Computed values

* Ni3Pb2S2 (space group R-3m), neutral Pb vacancy (6-fold site), 28-atom cell, from the pure elements: GGA-PBEsol ΔE$_{f}$ 1.69 eV
* schiavinatoite (BNbO$_{4}$): PBE0@PBE theoretical minimum direct band gap 5.435 eV
* AlIn$_{2}$N$_{3}$ (space group Cmc2$_{1}$, orthorhombic), (100) surface plane, 5.1 Å thick film: HSE06@PBE theoretical minimum direct band gap 1.468 eV
* Ge$_{2}$N$_{4}$Sn (space group P2$_{1}$/m, monoclinic): DFT-LDA E$_{form}$ -0.28 eV per atom
* AlGa$_{3}$N$_{4}$ (space group Cm, monoclinic), (010) surface plane, 7.9 Å thick film: DFT-LDA specific surface energy 2.23 J/m²
* Nb$_{2}$O$_{3}$Se (space group P3m1, trigonal), Ta$_\text{Nb}$ center (3-fold site), -3% biaxial strain in the (0001) plane (indexed on the ordered cell), 12.5% Ta doping: PBE+D3(BJ) (remark: doubtful: the cells may differ in a second way, such as a distortion that only some of them made, so their differences needn't come from the stated change) N(E) within ~0.4 eV of E$_{F}$ 0.637 states/eV per atom
* GaInS$_{3}$ (space group Cc, monoclinic), (010) surface plane, 6.7 Å thick film: GGA-PBEsol mean nearest-neighbour distance 2.343 Å, extent of the slab's atomic coordinates along the surface normal 6.922 Å, minimum interatomic distance 2.253 Å
* BrHOPb (space group Pnma, orthorhombic), (100) surface plane, 10.9 Å thick film: optB86b-vdW EA 3.90 eV
* CoNi$_{2}$Pt$_{3}$ (space group P4/mmm, tetragonal), (110) surface plane, 7.5 Å thick film: PET-OMat-S (machine-learned potential) specific surface energy 2.14 J/m²
* CdTe$_{2}$Zn (space group R3m, rhombohedral), (11$\bar{2}$0) surface plane, 6.6 Å thick film: RPBE EA 3.33 eV
* Al$_{2}$AsGa$_{2}$P$_{3}$ (space group Pmm2, orthorhombic): GGA-PBE Hill-averaged shear modulus G$_{H}$ 46.70 GPa, Hill-averaged Young's modulus 116.2 GPa
* Cu$_{2}$O$_{3}$Sr (space group Cmmm, orthorhombic), (100) surface plane, 5.9 Å thick film: DFT-LDA N(E) within ~0.2 eV of E$_{F}$ 0.720 states/eV per atom
* SeTeW (space group P$\bar{3}$m1, trigonal), freestanding sheet, 2 layers thick: HSE06@PBE theoretical minimum direct band gap 2.062 eV
* ILaO (space group P4/nmm, tetragonal), neutral H$_\text{i}$ center, 24-atom cell, chemical potentials of the pure elements: DFT-LDA ΔE$_{f}$ 2.74 eV
* BeCd$_{4}$Se$_{2}$Te$_{3}$ (space group Cm, monoclinic): PET-OMAD-S (machine-learned potential) Hill-averaged shear modulus G$_{H}$ 16.91 GPa, Hill-averaged Young's modulus 45.25 GPa, Voigt-Reuss-Hill Poisson ratio ν$_{VRH}$ 0.338, v$_{L}$ (polycrystal) 3.473 km/s, shear sound speed (polycrystalline) 1.718 km/s, Debye temperature derived from elastic moduli 186.9 K
* CoCu$_{2}$ (space group P$\bar{3}$m1, trigonal), (11$\bar{2}$0) surface plane, 6.2 Å thick film: GGA-PBEsol vacuum work function 4.55 eV
* tetragonal LaOCl (space group P4/nmm), (100) surface, 12.4 Å film: r2SCAN meta-GGA specific surface energy 0.76 J/m²
* Ca2AsCl (space group P3m1), neutral As vacancy, 36-atom cell: HSE06@PBE (remark: doubtful: a single step from semilocal orbitals may not be sound here) M$_{tot}$ per cell 1 Bohr magnetons, largest atomic spin magnetic moment 0.021 Bohr magnetons
* monoclinic InGaO3 (space group C2/m), (100) surface, 12.7 Å film: GGA-PBEsol mean nearest-neighbour distance 1.908 Å, extent of the slab's atomic coordinates along the surface normal 10.64 Å, minimum interatomic distance 1.823 Å
* Al2CS (space group R3m): GGA-PBE Hill-averaged shear modulus G$_{H}$ 58.27 GPa, Hill-averaged Young's modulus 143.6 GPa, elastic modulus C$_{11}$ 217.5 GPa, elastic modulus C$_{12}$ 61.36 GPa, elastic modulus C$_{13}$ 31.29 GPa
* MgS$_{4}$Sc$_{2}$ (space group I4$_{1}$/amd, tetragonal), Y$_\text{Sc}$ center, on 1 of 8 sublattice sites: MACE-MPA-0 (machine-learned potential) substitutional energy -0.34 eV
* CKO$_{2}$ (space group Pbam, orthorhombic), (010) surface plane, 11.1 Å thick film: MACE-MPA-0 (machine-learned potential) specific surface energy 1.18 J/m²
* theta-Al2O3 (space group C2/m), (100) surface, 11.5 Å film: HSE06@PBE theoretical band gap E$_{g}$ 6.22 eV; vs lab value: bulk Al2O3 (θ, C2/m): band gap 7.4 eV
* MoSeTe$_{3}$V (space group P3m1, trigonal), neutral Mo$_\text{Te}$ center (site 3 of 3), 24-atom cell, chemical potentials of the pure elements: rev-vdW-DF2 ΔE$_{f}$ 4.16 eV